* B2 PdIn: M06-SX DOS near EF (about ±0.2 eV) 0.230 states/eV per atom, Fermi velocity averaged over the Fermi surface 15.68 10⁵ m/s
* Re₃Ga (Fm-3m, no. 225): r²SCAN-L DOS near EF (about ±0.2 eV) 0.899 states/eV per atom
* NbMoSe3Te (P3m1): r²SCAN+rVV10+SOC (remark: doubtful: a missing or small moment may come from starting with too little spin, or none) DOS near EF (about ±0.2 eV) 0.532 states/eV per atom, maximum spin magnetic moment on a single atom 0.059 μB, largest absolute orbital contribution to an atom's magnetic moment 0.001 μB
* Ca₃Cd₂Al (P4/mmm, no. 123): SCAN DOS near EF (about ±0.2 eV) 0.499 states/eV per atom